Computed values

[r2SCAN+rVV10] ZrGeO4 (I41/a): mean electron effective mass = 1.22 m_e
[r2SCAN+rVV10] CdP2 (cadmium diphosphide) (I4_122, no. 98): mean electron effective mass = 0.31 m_e
[r2SCAN+rVV10] CrI3 (chromium(III) iodide) (P6_3/mcm, no. 193): mean electron effective mass = 2.19 m_e
[r2SCAN] SrGa2O4 (strontium gallate) (R-3m, no. 166): mean electron effective mass = 0.40 m_e
[r2SCAN] Ba2PtTiO6 (Fm-3m): mean electron effective mass = 0.41 m_e
[r2SCAN] RaBeO2 (Cmce): mean electron effective mass = 0.39 m_e
[r2SCAN+rVV10] In4N2S3 (C2/m, no. 12): mean electron effective mass = 0.13 m_e
[r2SCAN+rVV10] double perovskite Sr2ZnTeO6 (I4/m, no. 87): mean electron effective mass = 0.35 m_e
[r2SCAN] InNbO3 (R-3): mean electron effective mass = 2.01 m_e
[r2SCAN] Pb2SnGeS4 (Cm, no. 8): mean electron effective mass = 0.28 m_e
[r2SCAN] BiSI (bismuth sulfide iodide) (Pmmn, no. 59): mean electron effective mass = 0.24 m_e
[HSE06 with spin-orbit coupling where it matters] Li4AgCl5 (I4/mmm, no. 139), carriers: both: mean electron effective mass = 0.55 m_e